DFT results

- LiRaPt2Al2 [P-3m1, no. 164], (0001) face, another cut: r²SCAN+rVV10 surface energy γ 1.05 J/m²
- LaRhBi [Pnma]: r²SCAN+rVV10 V/N 24.3 Å³/atom
- Pd6Ge2P [P-62m, no. 189]: r²SCAN mass per unit volume 10.24 g/cm³, energy relative to competing phases -5 meV atom⁻¹, atomisation energy per atom 4.49 eV atom⁻¹, D(EF) 0.17 per eV per atom
- LiRhBi [Pnma, no. 62]: r²SCAN+rVV10 net magnetic moment μ 0.00 Bohr magnetons per atom
- 20 nm film of Ga17In19N36 doped with calcium: VASP (HSE06 on PBE+U geometries) level position in the gap, Et − E_VBM 0.5157 eV, nonradiative electron capture barrier 0.179 eV, log10 of the Shockley–Read–Hall lifetime -7.48 s
- HgTiO3 [R-3c], (01-15) surface: r²SCAN+rVV10 semilocal EA 4.44 eV, ionization energy (IE) calculated with a semilocal XC functional 6.26 eV
- H–Si(NH)–O–Si–CH3 dimer: PBE E_strain + E_steric 1.14 eV per dimer, E_ion 4.19 eV
- Rb3GaAs2 [Ibam, no. 72]: HSE06 calculated minimum vertical gap between the valence and conduction bands 0.90 eV